PBEsol gives As3BGa2 [Cmc21, orthorhombic] an energy of mixing from BAs and GaAs in the P63mc structure of 62.11 meV/atom.